Formula & Functional & Remark & n-SBH [eV] & p-SBH [eV] & experiment \\
\hline
Ta (110)/CaWO4 (001) stack, fit 2 & r2SCAN+rVV10 with HSE06 band edges & this method failed a lab check: a barrier's change between two metals on one substrate & 0.925 & 4.66 & - \\
Ag (111)/SrCN2 (11-20) stack, fit 3 & r2SCAN+rVV10 with HSE06 band edges & this method failed a lab check: a barrier's change between two metals on one substrate & 2.41 & 2.00 & - \\
Nb4AlC3 (0001)/RbN3 (100) stack & r2SCAN+rVV10 with HSE06 band edges & this method failed a lab check: a barrier's change between two metals on one substrate & 1.57 & 3.99 & - \\
film of Ti3SiC2 on InGaP2 (110) & r2SCAN with HSE06 band edges & this method failed a lab check: a barrier's change between two contacts on one III–V crystal; this method failed a lab check: a barrier's change between two nitrides or other such compounds on Si or Ge & 0.839 & 0.895 & - \\
ZrIr3 (100)/hexagonal CuAlO2 (10-10) stack & r2SCAN+rVV10 with HSE06 band edges & this method failed a lab check: a barrier's change between two metals on one substrate & 1.67 & 1.83 & - \\
film of Sn on GaAs (001) & r2SCAN with HSE06 band edges & this method failed a lab check: a barrier's change between two contacts on one III–V crystal; this method failed a lab check: a barrier's change between two nitrides or other such compounds on Si or Ge & 0.543 & 0.682 & Sn on GaAs: Schottky barrier for electrons = 0.77 eV ((110) face, 300 K, n-type, atomically clean surface, C-V) \\
P6/mmm AlB2(10-11) on P63/mmc BaAgSb(11-20) & r2SCAN+rVV10 with HSE06 band edges & this method failed a lab check: a barrier's change between two metals on one substrate & 0.0486 & 0.306 & - \\
Cu (100)/ZnIn2Se4 (100) stack & r2SCAN+rVV10 with HSE06 band edges & this method failed a lab check: a barrier's change between two metals on one substrate & 0.595 & 1.22 & - \\
NiSi2 on ZnSe(001) & r2SCAN with HSE06 band edges & this method failed a lab check: a barrier's change between two contacts on one III–V crystal; this method failed a lab check: a barrier's change between two nitrides or other such compounds on Si or Ge & 0.861 & 1.43 & - \\
Pnma SrNbO3(100) on Pnma LaLuO3(100) & r2SCAN+rVV10 with HSE06 band edges & this method failed a lab check: a barrier's change between two metals on one substrate & 2.18 & 4.37 & - \\
P-62m Pd2Si(10-10) on Fd-3m C(110), fit 2 & r2SCAN+rVV10 with HSE06 band edges & this method failed a lab check: a barrier's change between two metals on one substrate & 4.16 & 1.14 & - \\
film of Cr on InGaP2 (001) & r2SCAN with HSE06 band edges & this method failed a lab check: a barrier's change between two contacts on one III–V crystal; this method failed a lab check: a barrier's change between two nitrides or other such compounds on Si or Ge & 0.733 & 1.00 & - \\
Mo on ZnTe(001) & r2SCAN with HSE06 band edges & this method failed a lab check: a barrier's change between two contacts on one III–V crystal; this method failed a lab check: a barrier's change between two nitrides or other such compounds on Si or Ge & 1.41 & 0.545 & - \\
film of PtGe on GaP (001) & r2SCAN with HSE06 band edges & this method failed a lab check: a barrier's change between two contacts on one III–V crystal; this method failed a lab check: a barrier's change between two nitrides or other such compounds on Si or Ge & 1.22 & 1.01 & - \\
Fm-3m Al(100) on P3121 Te(10-10) & r2SCAN+rVV10 with HSE06 band edges & this method failed a lab check: a barrier's change between two metals on one substrate & 0.331 & 0.0811 & - \\
film of Ni3Ge on SiGe (001) & r2SCAN with HSE06 band edges & - & 0.681 & 0.353 & - \\